gas-phase electron-impact dissociative ionization SiCl3(OCH2CF3) + e⁻ → Cl⁺ + SiCl2(OCH2CF3) + 2e⁻ by PBE0-D3(BJ)//ωB97X-D3(BJ) (remark: not checked against measurements) → reaction threshold energy from thermochemistry at 0 K 17.64 eV
electron-impact ion-pair formation from gas-phase SbH2(NCO) giving SbH(NCO)⁺ and H⁻ by B2GP-PLYP-D3(BJ)//ωB97X-D3(BJ) (remark: not checked against measurements) → reaction threshold energy from thermochemistry at 0 K 10.33 eV
process e⁻ + CH2FCHF2 → CH2FCHF⁻ + F (DEA, gas phase, product anion as loosely associated fragments), parent molecule: 1,1,2-trifluoroethane by B2GP-PLYP-D3(BJ)//ωB97X-D3(BJ) (remark: not checked against measurements) → reaction threshold energy from thermochemistry at 0 K 2.83 eV
dissociative electron ionisation of an isolated W(CO)2(NO) molecule into W(CO)(NO)⁺, neutral CO and 2 outgoing electrons by B2GP-PLYP-D3(BJ)//ωB97X-D3(BJ) (remark: not checked against measurements; spin-contaminated; a ground state's spin is unsure) → reaction threshold energy from thermochemistry at 0 K 9.99 eV
electron-impact ion-pair formation from gas-phase NiClBr giving NiCl⁺ and Br⁻ by CCSD(T)//ωB97X-D3(BJ) (remark: not checked against measurements) → reaction threshold energy from thermochemistry at 0 K 9.26 eV
dissociative electron capture by gaseous CF3CH=CHCF3 to yield CF3CHCCF3 and H⁻, parent molecule: (E)-1,1,1,4,4,4-hexafluoro-2-butene by CCSD(T)//ωB97X-D3(BJ) (remark: not checked against measurements) → reaction threshold energy from thermochemistry at 0 K 4.20 eV
dissociative ionization of gas-phase BaF2 by electron impact to give BaF⁺ + F + 2e⁻ by PBE0-D3(BJ)//ωB97X-D3(BJ) (remark: not checked against measurements) → reaction threshold energy from thermochemistry at 0 K 10.68 eV
gas-phase ion-pair formation e⁻ + LaMe2 → LaMe⁺ + CH3⁻ + e⁻ by PBE0-D3(BJ)//ωB97X-D3(BJ) (remark: not checked against measurements) → reaction threshold energy from thermochemistry at 0 K 7.98 eV